Simulation summary

We ran r²SCAN+rVV10 on FE Hf0.5Zr0.5O2(001) (Pca2_1) between (001)-oriented tungsten plates with no voltage across them (8 cation planes thick, ordered alloy, bcc W strained to fit the film, abrupt single-domain model, polarization counted from cubic fluorite) (remark: this method missed its lab check; the electrode is strained by up to 5.2%; includes any change in the interface's bonding) and found that its change in the electron barrier on polarization switching (pointing away from the electrode minus toward it) is -0.30 eV and its effective screening length is -0.023 Å.